## ordered InSe0.875S0.125 (P3m1), neutral selenium vacancy (V_Se) (site 2 of 7), 48 atoms/cell
rVV10 results
calculated widest gap in the density of states around EF: 0.330 eV
calculated E_LUMO − E_HOMO: 0.330 eV

## Mg4HfSnO8 (F-43m), bismuth at the tin position (Bi_Sn), site fraction 1/4
HISS results
remark: doubtful
calculated widest gap in the density of states around EF: 1.999 eV